Simulation summary

r2SCAN+SOC predicts that Cs₂AgTlCl₅F [No. 107] (remark: doubtful: the cell and its end members may not have kept one structure) has an enthalpy of mixing ΔH_mix from the Fm-3m end members Cs₂AgTlF₆ and Cs₂AgTlCl₆ of 17.79 meV atom⁻¹.